Task: estimate the PET-OMat-S (machine-learned potential) result for MgHfZn$_6$ (space group P4/mmm, no. 123).
Answer: volume 16 Å³/atom

Task: estimate the HSE06 result for Hf$_3$C$_2$N (space group I4/mmm, no. 139).
Answer: density of states within about 0.2 eV of the Fermi level 0.158 states/eV per atom, shear modulus (Hill average) 212.7 GPa, Young's modulus (Hill average) 502.0 GPa, elastic constant C11 539.4 GPa, elastic constant C12 133.1 GPa and elastic constant C13 111.4 GPa

Task: estimate the LDA result for Ba$_3$Be$_3$AsP$_2$H$_3$ (space group R3, no. 146).
Answer: formation energy -0.8 eV/atom

Task: estimate the WC result for RbScTe$_2$ (space group R-3m, no. 166) (under uniaxial strain of +1% in the [1-100] direction).
Answer: calculated smallest direct gap 1.258 eV

Task: estimate the r2SCAN result for Au$_2$HgSiS$_2$Se$_2$ (space group C2, no. 5).
Answer: lowest optical phonon at the zone centre (negative if imaginary) 37.12 cm⁻¹

Task: estimate the PBEsol result for Hf$_2$TiCN (space group R3m, no. 160).
Answer: density of states within about 0.2 eV of the Fermi level 0.673 states/eV per atom, Drude plasma energy (mean over directions) 3.023 eV, Drude plasma energy (in the basal plane) 3.164 eV, Drude plasma energy (along c) 2.722 eV, resistivity times mean free path, ρλ (mean over directions) 12.64 10⁻¹⁶ Ω m² and resistivity times mean free path, ρλ (in the basal plane) 11.86 10⁻¹⁶ Ω m²

Task: estimate the r2SCAN result for BaCaZnBi2 (space group Cmc21).
Answer: lowest optical phonon at the zone centre (negative if imaginary) 42.44 cm⁻¹

Task: estimate the r2SCAN result for MgZnO$_2$ (space group P4/mmm, no. 123) (under uniaxial strain of +1.5% in the [110] direction).
Answer: mean transverse strain -0.444 %

Task: estimate the LDA result for MgAl$_2$Se$_4$ (space group I-42m, no. 121).
Answer: bulk modulus 42 GPa

Q: What does PBEsol give for HgGaAlTeS$_2$Se (space group P1, no. 1)?
A: The bulk modulus is 38 GPa.

Task: estimate the r2SCAN result for GaAl$_2$P$_3$ (space group P3m1, no. 156) (at 1 gigapascals).
Answer: calculated band gap 1.8 eV

Task: estimate the r2SCAN+SOC result for WTi$_3$ (space group Cmmm, no. 65).
Answer: calculated band gap 0.0 eV